At the WC level, TiCrC$_{2}$ (R3m) (in the unit cell of TiMoC$_{2}$) shows a density of states within about 0.2 eV of the Fermi level of 0.111 states/eV per atom.
According to optB88-vdW, LaMo$_{5}$ (P4/mmm) has a density of states within about 0.2 eV of the Fermi level of 1.077 states/eV per atom.
According to DFT (LDA), ZnZrNi$_{2}$ (P4/mmm) has a density of states within about 0.2 eV of the Fermi level of 0.721 states/eV per atom and a mean Fermi velocity of 3.527 10⁵ m/s.
According to DFT-PBEsol, MgMnNi4Au2N2 (I4/mmm, No. 139) (biaxially strained by -2% in the (100) plane) (remark: not the ground state) has a density of states within about 0.2 eV of the Fermi level of 0.501 states/eV per atom, a spin polarisation near the Fermi level of -1.93 %, a largest spin moment on one atom of 2.704 μB, an energy relative to the unstrained cell of 8.738 meV/atom and a mean in-plane stress, positive in tension of -6.430 GPa.